Calculated properties

## polar orthorhombic hafnium oxide (Pca2₁), Ti atom occupying a Hf lattice site next to a F atom occupying an O lattice site, charge -1, spin 1, on the O site with 3 Hf at a mean 2.10 Å, about C1 symmetry, nucleus: F with 1 Ti at 2.20 Å, 2 Hf at 2.20 to 2.23 Å and 1 O at 2.45 Å, part of the defect, 2.2 Å from the atom with the most spin
r²SCAN on HSE06 geometries results
remark: the electron may be partly the host's own; in a test radical the isotropic part was over 25% off the all-electron value
¹⁹F isotropic hyperfine interaction A_iso: 7.20 MHz
¹⁹F dipolar hyperfine coupling T (A∥ = A_iso + 2T): -2.67 MHz